Computed values

1. W(110), with half a layer of O in threefold hollows (2×1) versus methylated amorphous SiO2 (a model of SiOCH), with 2.8 Si-CH3 and 1.4 OH per nm², initial uptake of bis(ethylcyclopentadienyl)ruthenium with no inhibitor, precursor at 10 Pa: transition-state theory on r²SCAN+rVV10 (no better than guessing on published processes) (remark: this method missed its lab check on sticking probabilities; first steps on ideal surfaces, not a film's selectivity; one patch of a glass that a learned potential made; the slab may have a lower form; this approach missed its lab check on selectivity; uptake on O-covered W may be too high; uptake on SiOCH may be too high) decimal logarithm of the uptake-rate ratio O-covered W : SiOCH at 250 °C 18.4, decimal logarithm of the uptake-rate ratio O-covered W : SiOCH at 350 °C 15.0